Simulation summary

compound, space group, case, functional, remark, result
monoclinic HfO2, P21/c, "F on O's site next to interstitial H, in its lowest form at each charge", DD-r²SCAN, the pair may not be bound; not checked against measurements, transition level above valence band (+2/0) 4.22 eV; pressure coefficient of the transition level's height above the valence band (+2/0) 6 meV/GPa; pressure coefficient of the transition level's depth below the conduction band (+2/0) 2 meV/GPa
nitrogen substituting for oxygen in amorphous indium gallium oxide with In:Ga = 1:2, -, -, r²SCAN, "a learned potential made the glass; not checked against measurements, and a related check on crystals missed", "standard deviation over sites of the reaction energy of filling the O vacancy (from ½N2, charge 0 when empty and -1 when filled, Fermi level at the conduction band minimum) 0.69 eV; standard deviation over sites of the reaction energy of filling the O vacancy (from ½N2, charge +2 when empty and -1 when filled, Fermi level at the conduction band minimum) 0.84 eV"
isolated system of one neutral silver atom and one neutral iridium atom, -, "lowest electronic state found, classical scattering, repulsive part of the potential, vs. center-of-mass energy", scalar-relativistic PBE0, not checked against measurements, momentum-transfer cross section (at 100 eV) 5.30 Å²; momentum-transfer cross section (at 300 eV) 3.48 Å²; momentum-transfer cross section (at 1000 eV) 2.05 Å²; momentum-transfer cross section (at 3000 eV) 1.17 Å²
hydroxylated α-Al2O3(0001) surface with 15.3 bridging OH groups per nm², -, "band of the O-H stretch of weakly hydrogen-bonded OH bonded to two Al (3 modes per cell) at the reacting site after the step O-H* + MoCl5 → O-MoCl4* + HCl, computational cell 1.4 nm² in area", GGA-PBEsol, such values missed their lab check in r2SCAN+rVV10; the product may have lower forms, harmonic wavenumber (intensity-weighted mean) 3572 cm-1
conversion of adsorbed Mo(NH3)F to adsorbed Mo(NH2)(HF) on Mo/N-terminated β-Mo2N(001), -, -, optB88-vdW//rev-vdW-DF2, this method puts whole depositions too far uphill, reaction energy (each species adsorbed separately) 0.99 eV
the aqueous equilibrium [WO4]²⁻ + H4SiO4 ⇌ [WO3(H2SiO4)(H2O)]²⁻, -, "ligand, in any protonation state: silicate", r²SCAN-D4/SMD//B3LYP-D4 with 12 explicit outer waters, "not checked against measurements, and ωB97M-V/SMD's mean absolute error on binding constants is 1.8 log units", log10 of the equilibrium constant at 25 °C -9.0
an isolated pair of neutral K and Br atoms, -, "lowest electronic state found, spin-unrestricted", scalar-relativistic r²SCAN, -, net number of unpaired spins (2 Å apart) 0.00; net number of unpaired spins (2.2 Å apart) 0.00; net number of unpaired spins (2.4 Å apart) 0.00
BPSG oxide with atomic ratios B/Si = 3/14 and P/Si = 2/14 (simulation cell Si28B6P4O75), -, "reaction P=O + NH3 → P(NH2)-OH of one molecule with one P=O bond, at one 1.45 Å bond picked as typical, with the attacked P bonded to O at 1.45, O at 1.56, O at 1.56 and O at 1.58 Å, and the double bond's O to 1 P, with the molecule beside it, before it reacts", r²SCAN+rVV10, the glass is a bond-switching model; other bonds change too, Bader charge of the attacked P 3.78 e; Bader charge of the double bond's O -1.48 e; Bader charge of the molecule's N -1.40 e; Bader charge of the transferred H 0.43 e